According to PET-MAD (a learned potential), a (10-14) grain boundary in Ru with C in hole 1 and S for its roomy atom has a segregation energy per defect of -0.8 eV, a grain boundary formation energy of 0.621 J m-2 and a grain-boundary free volume of 0.811 angstrom. According to a tunnelling model on HSE06+SOC, S for Si in plane 1 (site 2, with 1 Ti and 4 Si as neighbours) at a contact of amorphous Ti0.33Si0.67 on Si, sample 3 has a log₁₀ of the contact resistance-area product in Ω·cm² of -9.27. According to PET-MAD (a learned potential), phosphorus migrating across the O–Si(IV)–O unit around site 128 in SiO2 glass (model A, 156° and 150° Si–O–Si bridges) has a formation energy E_f relative to the atom in bulk crystalline Si of 4.25 eV and an energy after the jump minus energy before of -0.463 eV. At the r2SCAN (VASP, relaxed, spin orbit: False) level, the Si/amorphous Mo0.33Si0.67 interface (sample 1) with In in place of Si at site 3 of layer 2 (neighboring atoms: 1 Mo and 4 Si) shows a segregation energy relative to the bulk of -1.72 eV, a shift in the Schottky barrier for electrons of 0.117 eV and a volume increase due to the dopant of 12.6 Å^3. According to r2SCAN (our DFT code, on a learned potential's structure, coarse mesh), a (11-24) ruthenium grain boundary with the atom at its small-volume site removed has a segregation energy per defect of -2.19 eV and a grain boundary formation energy of 2.36 J m-2. At the OrbMol (a learned potential, on PBE0 structures) level, the insertion channel of the Al(SiH3) + ClH2Si-F reaction shows a well depth of the reactant complex of 19.65 kJ/mol, an insertion activation energy ΔE‡ of 51.62 kJ/mol and a reaction energy ΔE of -149.82 kJ/mol. At the hybrid DFT (HSE06) level, the Si(0)-Si(III)-O hop of B at a rough interface between (001)-oriented silicon and SiO2 (entry 19, 2.35 Å Si-Si bond, 140° Si-O-Si angle) shows a formation energy E_f relative to the atom in bulk crystalline Si of 1.88 eV, an energy after the jump minus energy before of 1.17 eV and a migration energy barrier of 2.26 eV. At the r2SCAN (VASP, relaxed) level, the P-on-Si substitution with 1 Ni and 3 Si neighbours in the film of the a-Ni0.50Si0.50-on-Si contact (site 1, sample 3) shows a segregation energy relative to the bulk of -0.901 eV, a shift in the Schottky barrier for electrons of -0.091 eV and a volume increase due to the dopant of 0.730 Å^3. According to PET-MAD (a learned potential, unrelaxed), substitutional Se on Ge site 5 (5 Ti and 1 Si neighbors) in the amorphous Ti0.50(Si,Ge)0.50 contact film on Si0.5Ge0.5 (wide sample 2) has a segregation energy relative to the bulk of -2.55 eV. At the r2SCAN (PySCF) level, the insertion of GeH2 into the H3Ge–OH bond shows a well depth of the reactant complex of 69.52 kJ/mol, an insertion activation energy ΔE‡ of -25.63 kJ/mol and a reaction energy ΔE of -183.38 kJ/mol. According to PET-MAD (a learned potential), B hopping along Ge(for Si²⁺)-N(for O)-C(for Si⁴⁺) at a Si(001)/SiO2 interface, model A (across 21: Si-O-Si 148°) has an energy after the jump minus energy before of -0.505 eV and a migration energy barrier of 0.851 eV. At the a tunnelling model on HSE06+SOC level, substitutional Al on Si site 6 (9 Ti neighbors) in the amorphous Ti0.62Si0.38 contact film on Si (sample 2) shows a log₁₀ of the contact resistance-area product in Ω·cm² of -8.54. At the PET-MAD (a learned potential, unrelaxed) level, the arsenic interstitial at site 1 (3 Ti and 5 Ge neighbours) in an amorphous Ti0.50Ge0.50 contact layer on germanium (sample 1) shows a segregation energy relative to the bulk of 0.26 eV. According to PET-MAD (a learned potential), a Σ3(112) boundary in molybdenum, modeled in a 2-fold cell and decorated with interstitial S in void 1 and interstitial C in void 2 has a segregation energy per defect of -0.608 eV, a grain boundary formation energy of -0.214 J m-2 and a grain-boundary free volume of 0.871 angstrom. At the PET-MAD (a learned potential) level, He hopping along O-Si⁴⁺-O at a Si(111)/SiO2 interface, model E (around 1: Si-O-Si 121° and 128°) at -1.5% strain shows a formation energy E_f relative to the atom in bulk crystalline Si of -1.03 eV and a migration energy barrier of 0.305 eV. According to PET-MAD (a learned potential), a Σ3(112) grain boundary in W with F for its roomy atom has a segregation energy per defect of -2.57 eV and a grain-boundary free volume of 1.11 angstrom. According to DFT (r2SCAN), wide sample 6 of the contact of amorphous Ti0.50Si0.50 on silicon with Si replaced by Ga at plane 3, site 1 (4 Si neighbours) has a volume increase due to the dopant of 1.70 Å^3, a residual ΔE after dopant removal of -8e-05 eV and a magnitude of the volume change remaining once the dopant is removed of 0.048 Å^3. According to LDA (VASP, on a learned potential's structure), a Σ3 (111) twin boundary in molybdenum has a grain boundary formation energy of 2.05 J m-2. According to PET-MAD (a learned potential, unrelaxed), In substituting for Si in plane 2 (site 1, 4 Si neighbors) at the a-Ti0.50Si0.50/Si interface, sample 4 has a segregation energy relative to the bulk of -0.227 eV. According to hybrid DFT (HSE06), arsenic moving along the Si(0)–Si(II)–O route at the model A (110) Si–SiO2 interface (entry 40, 2.33 Å Si–Si bond, 145° Si–O–Si angle, total charge +1) has an energy after the jump minus energy before of 1.76 eV and a migration energy barrier of 2.54 eV. At the r2SCAN (VASP, relaxed) level, B substituting for Si in plane 4 (site 1, 4 Si neighbors) at the a-Ti0.50Si0.50/Si interface, sample 1 shows a segregation energy relative to the bulk of -0.796 eV, a shift in the Schottky barrier for electrons of 0.561 eV and a volume increase due to the dopant of -12.5 Å^3. According to r2SCAN (VASP, relaxed), P substituting for Ge in plane 2 (site 1, 4 Ge neighbors) at the a-Ti0.50Ge0.50/Ge interface, sample 2 has a segregation energy relative to the bulk of -0.665 eV, a shift in the Schottky barrier for electrons of -0.233 eV and a volume increase due to the dopant of -1.98 Å^3. According to RPA (GPAW), O on Os(0001) has a ΔE_ads(O, θ = 1/4 ML) of -2.49 eV, an incremental adsorption energy of O from 1/4 to 1/2 ML coverage of -2.25 eV and a differential O adsorption energy from 1/2 to 1 ML of -1.51 eV. At the PET-MAD (a learned potential) level, the carbon diffusion step along Si⁰–Si¹⁺–O in SiO2/Si(110) interface model D (entry 35, d(Si–Si) = 2.38 Å, ∠Si–O–Si = 140°) shows a formation energy E_f relative to the atom in bulk crystalline Si of 0.0518 eV and a migration energy barrier of 3.50 eV. According to PET-MAD (a learned potential), a Ru (10-12) grain boundary with C at interstitial site 2 and substitutional O at the tight site has a segregation energy per defect of -0.991 eV and a grain-boundary free volume of 0.864 angstrom. According to PET-MAD (a learned potential), the Ge atom diffusing along Si⁰–Si²⁺–O at the interface of SiO2 with (001)-oriented Si (model A, entry no. 38, Si–Si length 2.34 Å, Si–O–Si angle 143°) has a formation energy E_f relative to the atom in bulk crystalline Si of 4.81 eV and an energy after the jump minus energy before of 1.28 eV. At the PET-MAD (a learned potential, unrelaxed) level, P substituting for Si on the film side of the a-Ti0.50(Si,Ge)0.50/Si0.5Ge0.5 contact (site 3, coordinated to 3 Ti, 1 Ge and 2 Si, sample 17) shows a segregation energy relative to the bulk of -0.433 eV. According to PET-MAD (a learned potential), a 3-fold supercell of the (10-11) ruthenium grain boundary with carbon occupying interstice 1 has a segregation energy per defect of -0.316 eV, a grain boundary formation energy of 0.27 J m-2 and a grain-boundary free volume of 0.175 angstrom. At the OrbMol (a learned potential, on PBE0 structures) level, the insertion channel of the InH + ClH2Si-Cl reaction shows an insertion activation energy ΔE‡ of 69.85 kJ/mol and a reaction energy ΔE of -51.39 kJ/mol. At the hybrid DFT (HSE06) level, Ga hop along O–Al–O (Al for Si⁴⁺, rough Si(001)/SiO2 interface, q = -1, around site 19, θ(Si–O–Si) = 142°, 132°) shows a defect formation energy relative to the atom in c-Si and an equally charged host of 0.0379 eV and a migration energy barrier of 0.391 eV. According to r2SCAN (VASP, unrelaxed), substitutional In on Ge site 7 (3 Ti, 2 Ge and 1 Si neighbors) in plane 1 of the amorphous Ti0.50(Si,Ge)0.50/Si0.5Ge0.5 contact (wide sample 3) has a segregation energy relative to the bulk of -1.39 eV and a shift in the Schottky barrier for electrons of 0.055 eV. According to PET-MAD (a learned potential), a Σ3(112) grain boundary in Mo with C at interstitial site 3 has a segregation energy per defect of -0.739 eV, a grain boundary formation energy of -0.383 J m-2 and a grain-boundary free volume of 0.225 angstrom.